crystal, symmetry, case, method, remark, result
HfPt2S6, "R-3, #148", "atomically thin sheet, layer count 2", HSE06+D3, -, cleaving energy 0.28 J m⁻²
La3InO3, C2/m, "neutral O vacancy (site 2 of 3), 28-atom cell", HSE06, doubtful, DOS within ~0.4 eV of EF 0.181 states/eV per atom